DFT results

According to r2SCAN, C at the Σ3 (111)[1$\bar{1}$0] symmetric tilt grain boundary in bcc W (interstitial, 1.44 solute atoms per nm²) has a minimum C-W internuclear distance of 2.15 Å, a Bader charge on the carbon solute of -1.64 e and a grain boundary expansion relative to the clean boundary, measured along the boundary normal of 0.02 Å.